Computed values

initially clean Cu(110) with 1.4 Br atoms added per nm², recoil ejection of Br from the surface, PKA: outermost Br with 2 Br–Cu bonds to the surface, direction: outward normal, cell: 0.72 nm², temperature: 0 K / r2SCAN / mean length of its Br-Cu bonds to the surface (before the kick): 2.38 Å / Bader charge of the kicked Br (before the kick): -0.48 e / mean Bader charge of the Cu bonded to it (before the kick): 0.16 e